Computed values

[DFT (r2SCAN)] a-InGaZnO4 obtained at a quenching rate of 270 K ps⁻¹, O atom (bonded to 2 In and 1 Ga; 2.97 Å from the defect) at interstitial H (charge -1; as a hydroxyl; nearest metals Ga at 2.3 Å, Ga at 2.6 Å, In at 2.9 Å, Ga at 2.9 Å and Zn at 3.0 Å) (remark: such values missed their lab check; a learned potential made the glass; metals trap two of the electrons, and in HSE06 such forms are almost never as stable as charge +1; includes a lasting rearrangement of the glass): ¹⁷O quadrupolar coupling constant C_Q = 5.43 MHz, EFG asymmetry parameter η = 0.55
[r2SCAN with semicore states] amorphous multicomponent oxide with In, Ga and Zn cations in a mole ratio of 3:1:2, O atom (bonded to 1 In and 3 Zn at 1.97 to 2.14 Å), no defects, quench #7 (remark: such values missed their lab check; a learned potential made the glass; the sign means little, as η is near 1): ¹⁷O quadrupolar coupling constant C_Q = 2.11 MHz
[DFT (r2SCAN)] amorphous ternary oxide containing indium and zinc in a mole ratio of 1 to 3, O atom (bonded to 2 In and 2 Zn; 3.91 Å from the defect) at an O vacancy holding one H (charge -1; as H on metal; the missing O was bonded to 1 In and 3 Zn; nearest metals Zn at 1.5 Å, Zn at 1.7 Å, Zn at 1.8 Å, Zn at 2.6 Å and Zn at 2.9 Å) (remark: such values missed their lab check; a learned potential made the glass; metals trap two of the electrons, and in HSE06 such forms are almost never as stable as charge +1; the sign means little, as η is near 1): ¹⁷O quadrupolar coupling constant C_Q = -2.15 MHz, EFG asymmetry parameter η = 0.96
[LAK on r2SCAN geometries] amorphous multicomponent oxide with In, Ga and Zn cations in a mole ratio of 2:1:1, O atom (bonded to 2 In and 2 Zn; 3.42 Å from the defect) at interstitial H (charge -1; as a hydroxyl; nearest metals Zn at 2.5 Å, Ga at 2.8 Å, In at 2.8 Å, In at 3.0 Å and In at 3.0 Å) (remark: such values missed their lab check; a learned potential made the glass; it may ionize in a larger cell; metals trap two of the electrons, and in HSE06 such forms are almost never as stable as charge +1): ¹⁷O quadrupolar coupling constant C_Q = -1.37 MHz